- HfW2 on GaAs(001): r2SCAN with HSE06 band edges (remark: this method failed its lab check) n-type Schottky barrier height 0.61 eV, p-type Schottky barrier height 0.62 eV